| crystal | case | method | effective coordination number of Sc | mean bond length of Sc [Å] | effective coordination number of Hf | mean bond length of Hf [Å] | effective coordination number of Zr | mean bond length of Zr [Å] |
|---|---|---|---|---|---|---|---|---|
| Sc-doped antipolar orthorhombic Pbca Hf0.5Zr0.5O2 with 12.5% Sc on the cation sites and 3.12% charge-compensating O vacancies on the O sites | epitaxially strained to the (001) plane of the polar phase at 0% biaxial strain, in its own lowest-energy orientation, single Hf14Zr14Sc4O62 SQS | r²SCAN+rVV10 | 6.4 | 2.142 | 6.7 | 2.128 | 6.6 | 2.145 |